Simulation summary

When interstitial-type O defect near the boundary of non-crystalline Al2O3 on non-crystalline InGaZnO4 (in a-InGaZnO4, 0.5 Å from interface 2, nearest neighbours 1 O + 1 Zn (q = +2) and 1 Al + 2 In + 1 Zn (q = -2)) is calculated with HISS (remark: one site in one model; shallow levels aren't counted; includes a wider rearrangement of the stack; its depth differs with its charge), the stable charge state q at EF = EV (amorphous InGaZnO4) is 2 e and the stable charge state at the CBM of amorphous InGaZnO4 is -2 e.
When N replacing O near the interface of an amorphous SiO2 layer on amorphous InGaZnO4 (distance from interface 2 into the amorphous InGaZnO4: 6.3 Å) is calculated with hybrid DFT (HSE06) (remark: one site in one model; shallow levels aren't counted; includes a wider rearrangement of the stack; a more oxidized form may be more stable; its depth differs with its charge), the stable charge state q at EF = EV (amorphous InGaZnO4) is 5 e and the stable charge state at the CBM of amorphous InGaZnO4 is -1 e.